TiGeSb (P4/nmm) by DFT-LDA -> density of states within about 0.2 eV of the Fermi energy 0.434 states/eV per atom
rhombohedral scandium indium gallium nitride (Sc3In2GaN6) (R3) by DFT (PBE) (remark: doubtful) -> hole effective mass (harmonic mean over directions) 0.545 mₑ
Janus PtSSe (P3m1), ultrathin sheet, 2-layer slab by PBE+D3(BJ) (remark: doubtful) -> IP 5.70 eV
rhombohedral Al2SeS (R3m) by PET-OMAD-S (machine-learned potential) (remark: doubtful: it includes the strain energy of another functional's geometry) -> E_form -0.75 eV per atom
monoclinic hafnium tin sulfide (HfSnS4) (P2_1), (100) surface, 18.6 Å thick layer by RPBE -> IP 6.30 eV
hexagonal tantalum molybdenum sulfide (TaMoS4) (P-6m2), Cl_S defect (next to 3 Mo), x_Cl = 6.25% by DFT-LDA -> density of states within about 0.4 eV of the Fermi energy 0.437 states/eV per atom
monoclinic copper indium gallium oxide (Cu4InGa3O8) (P2/m) by hybrid DFT (HSE06) -> computed widest DOS gap near the Fermi level EF 2.153 eV, computed energy gap between occupied and unoccupied states 2.153 eV
LiZn (P4/mmm), neutral Zn vacancy, 32-atom cell, Zn-rich by DFT (PBE) (remark: doubtful: it includes the strain energy of another functional's geometry) -> formation enthalpy 0.41 eV
trigonal titanium phosphide (Ti2P) (P31m), Se_P defect (site 2 of 2), 1-in-9 replacement by LAK (remark: doubtful) -> density of states within about 0.4 eV of the Fermi energy 0.731 states/eV per atom
trigonal SnPb3C2Ge2 (11-20) surface (P3m1), 10.3 Å thick layer by DFT (r2SCAN) (remark: doubtful: it includes the strain energy of another functional's geometry) -> E_surf 0.57 J/m2
orthorhombic WP2 (tungsten diphosphide) (Cmc2_1), Ge_P defect (4-fold site), 1-in-24 replacement by PW91 (remark: doubtful: it includes the strain energy of another functional's geometry) -> energy of substitution 0.97 eV
monoclinic CsRb intermetallic (P2_1/m), (010) surface, 12.6 Å thick layer by DFT (PBE) -> computed band gap Eg 0.00 eV
tetragonal TaSiC2 (P-4m2), P_C defect, 1-in-16 replacement by DFT (r2SCAN) -> density of states within about 0.4 eV of the Fermi energy 0.419 states/eV per atom
hexagonal Pt6GeGa2 (P-6) by DFT (PBEsol) -> density of states within about 0.4 eV of the Fermi energy 0.440 states/eV per atom
1T-TiTe2 (P-3m1), sheet, 3 layers by PBE+D3(BJ) -> mean nearest-neighbour distance 2.751 Å, thickness between the outermost atoms 16.40 Å, mean spacing of neighbouring layers 6.444 Å
monoclinic hafnium zirconium titanium sulfide (Hf2ZrTiS8) (P2/m), ultrathin sheet, 3-layer slab by r2SCAN+D3(BJ) -> hole effective mass (harmonic mean over directions) 0.251 mₑ
ScInN2 (P3m1), (11-20) surface, 5.3 Å film by HSEsol -> computed min. direct gap 2.104 eV
beta-zinc diphosphide (001) surface (P2_1/c), 7.4 Å thick layer by PET-MAD-S 1.6 (machine-learned potential) -> E_surf 0.87 J/m2
tetragonal lanthanum copper silicide (LaCu2Si2) (I4/mmm), (100) surface, 8.3 Å thick layer by DFT (PBEsol) (remark: doubtful: it includes the strain energy of another functional's geometry) -> E_surf 1.64 J/m2
cubic cesium calcium zinc bromide (Cs2CaZnBr6) (Fm-3m) by PBE+D3 -> incompressibility 28 GPa
fluorite-type barium chloride (111) surface, 4.2 Å thick layer by HSE06@PBE -> IP 8.02 eV
tetragonal LaGe2NbO8 (I-4m2) by MACE-MPA-0 (machine-learned potential) -> average volume per atom 13.1 Å³/atom
Co4NiCu (Cm) by MACE-MPA-0 (machine-learned potential) -> incompressibility 181 GPa
2H-WTe2 (P63/mmc) by optB88-vdW -> average volume per atom 27.2 Å³/atom
hexagonal sodium strontium arsenide (NaSrAs) (P-62m), (10-10) surface, 13.5 Å thick layer by MACE-MPA-0 (machine-learned potential) -> E_surf 0.65 J/m2
orthorhombic Hf3Ti3N4O6 (Amm2), Cl_O defect (next to 4 Ti), x_Cl = 8.33% by DFT (r2SCAN) -> a 10.29 Å, cell length b 4.016 Å, lattice parameter c 10.18 Å, avg. dopant–NN distance (4 neighbors) 2.608 Å, lattice volume change on a per-atom basis 3.335 %
cubic Ta3Nb intermetallic (Fm-3m), Ta_Nb^{0} defect, supercell size: 32 atoms, chemical potential limit: Nb-rich by MS2 (remark: doubtful: it includes the strain energy of another functional's geometry) -> formation enthalpy 0.00 eV
orthorhombic Co3Pd intermetallic (Imm2), (100) surface, 6.4 Å thick layer by DFT (r2SCAN) -> density of states within about 0.2 eV of the Fermi energy 0.850 states/eV per atom, spin polarization near the Fermi level -68.87 %, largest on-site spin moment 2.121 μ_B
monoclinic In2S2Se (100) surface (C2), 4.9 Å thick layer by DFT (PBE) -> IP 6.01 eV
hexagonal niobium molybdenum nitride (NbMoN2) (P6_3/mmc), Pb_Nb defect, 1-in-8 replacement by DFT (PBE) -> density of states within about 0.4 eV of the Fermi energy 0.314 states/eV per atom
CsCl-type MgRh (110) surface, 11.0 Å thick layer by DFT (PBE) -> E_surf 1.54 J/m2
chalcopyrite magnesium silicon nitride (110) surface, 4.9 Å thick layer by DFT (PBE) -> IP 5.00 eV